crystal	symmetry	case	method	result	observed
Ga₂NP(112̄0)	R3m	slab thickness = 7.0 Å	DFT (r2SCAN)	surface energy σ 0.57 J m⁻²	-
S₇SeSn₃Ti	Cm	-	DFT (PBEsol)	calculated smallest direct gap 0.335 eV	-
GaLaO₄Sr	I4mm	-	DFT (PBEsol)	cell parameter a 3.841 angstrom; c 12.49 angstrom; ρ_calc 6.493 g/cm³; avg. NN distance r_NN 2.104 angstrom; minimum interatomic distance 1.926 angstrom	GaLaO4Sr (K2NiF4 type, I4/mmm): density = 6.388 g/cm³
MoSi₆W₂	-	thin film exposing the (100) face, ~12 Å slab cut parallel to {112} of the tetragonal parent structure, with As occupying the outermost Si sites	DFT (PBEsol)	avg. NN distance r_NN 2.519 angstrom; height difference Δz between the highest and lowest atoms 11.41 angstrom; substituent–host NN distance in the slab 2.443 angstrom	-